Calculated properties

r2SCAN+rVV10 gives RuO4 adsorbed on a full inhibitor layer of pyridine (bound by pyridine → C5H4N* + ½ H2; 4.7 per nm²) on bare copper(111) (1.48 nm² cell) (remark: the inhibitors move aside, over an unknown barrier) a shortest O–Cu distance between the molecule and the surface (O in the molecule, Cu in the surface) of 1.95 Å, a precursor Ru height above the top non-hydrogen atom of the undisturbed layer of -1.8 Å and a net charge of the adsorbed molecule by Bader charge analysis of -2.15 e.